Simulation summary

formula & space group & functional & m_e* [mₑ] \\
\hline
KTcBr5 & P-1 & r²SCAN+rVV10 & 0.98 \\
monoclinic Na4 Ni1 O8 Pd3 & C2/m, No. 12 & r²SCAN+U & 0.69 \\